{"compound": "monoclinic HfO2", "space_group": "P21/c", "system": "Ta on Hf's site next to interstitial H, net spin 0 μB at charge +2 and 1 μB at charge +1, in a metastable form at charge +1", "method": "DD-r²SCAN", "remark": "one charge is never the lowest (negative U); the pair isn't bound at some charges; such values missed their lab check", "vertical luminescence energy for conduction-band electron capture, initial defect charge +2 [eV]": 0.90, "vertical optical ionization energy, electron to the conduction band, initial charge state +1 [eV]": 2.77}
{"compound": "monoclinic ZrO2", "system": "C on the O site, on O bonded to 4 Zr at 2.21 Å on average, magnetization 1 μB per cell at charge +1 and 0 μB per cell at charge 0, not the lowest-energy form at charge +1", "method": "HISS", "remark": "one charge is never the lowest (negative U); the host also self-traps holes; such values missed their lab check", "vertical emission energy for radiative hole capture at charge state 0 [eV]": 2.29, "vertical optical transition energy for hole ionization at q = +1 [eV]": 4.75}
{"compound": "4H-SiC", "space_group": "P63mc", "system": "As on Si's site next to B on C's site, on the quasi-cubic site of C and the quasi-cubic site of Si, net spin 1 μB at charge +1 and 0 μB at charge 0", "method": "DFT-HSE06", "remark": "such energies were too low in their lab check", "vertical luminescence energy for conduction-band electron capture, initial defect charge +1 [eV]": 2.69, "vertical optical transition energy for hole ionization at q = +1 [eV]": 0.45}